First-principles data

Calculations on the point defect Ag_Ba in tetragonal perovskite BaTiO₃ with DD-RSH-CAM (remark: the perfect host is probably unstable at 0 K) yield a distance between Ag and its nearest neighbor O in the +1 charge state of 1.97 Å, a silver displacement from the lattice site in the +1 charge state of 1.42 Å, a distance between Ag and its nearest neighbor O in the -1 charge state of 2.62 Å and a silver displacement from the lattice site in the -1 charge state of 0.26 Å.